| formula | space group | case | functional | result |
|---|---|---|---|---|
| TiAlO3 | R3c | - | PBEsol | density of states within about 0.2 eV of the Fermi level 0.540 states/eV per atom; spin polarisation near the Fermi level 99.74 %; largest spin moment on one atom 0.682 μB |
| IrNiGeSi | Pmc21 | +3.6% uniaxial strain along [001] | LDA | density of states within about 0.2 eV of the Fermi level 0.390 states/eV per atom; uniaxial stress, positive in tension 5.833 GPa |